Compound & Space group & Theory & Re(ε) at 633 nm & ε_2 at 633 nm \\
\hline
Ba6Se3SCl2 & C2/m & r2SCAN+rVV10 & 1.4 & 0.26 \\